FeB-type titanium monosilicide was studied in PBEsol, where its density of states within about 0.2 eV of the Fermi level equals 0.300 states/eV per atom. Within WC, a film with its surfaces parallel to the (0001) planes of AuAg₃ (about 9 Å thick) (remark: doubtful) is found to have a density of states within about 0.2 eV of the Fermi level of 0.194 states/eV per atom. Within PBEsol, the (112̄0) surface of hexagonal TaPbS₂ in P6₃/mmc, no. 194 (8.4 Å film) (remark: doubtful) is found to have a density of states within about 0.2 eV of the Fermi level of 0.569 states/eV per atom. tetragonal SrCuNiAs₂ in I4̄m2, no. 119 was studied in AM05, where its density of states within about 0.2 eV of the Fermi level equals 0.380 states/eV per atom. The (101) surface of tetragonal PtCuAl₄ in P4/mmm, no. 123 (10.1 Å film) was studied in LDA, where its density of states within about 0.2 eV of the Fermi level equals 0.402 states/eV per atom. Within PBE, the (010) surface of W2MoGe2Si4 in Imm2 (19.6 Å film) is found to have a density of states within about 0.2 eV of the Fermi level of 0.403 states/eV per atom. Within LDA, the (010) surface of TaV2W3 in Cmmm (8.9 Å film) is found to have a density of states within about 0.2 eV of the Fermi level of 0.829 states/eV per atom. The (11-20) surface of PdZn in R-3m (7.1 Å film) was studied in LDA, where its density of states within about 0.2 eV of the Fermi level equals 0.340 states/eV per atom.